1. α-cristobalite SiO2(101) with 4.9 single silanols per nm², band of the Si-O stretch of OH bonded to Hf and Si (one mode per cell) at the reacting site after the step O-HfCl3* + H2S → O-HfCl2(SH)* + HCl (earlier: HfCl4 binds at O-H and loses Cl as HCl), 1.6 nm² cell: rev-vdW-DF2 (remark: such values missed their lab check in r2SCAN+rVV10; the product may have lower forms) harmonic vibrational wavenumber ν̃ 795 cm⁻¹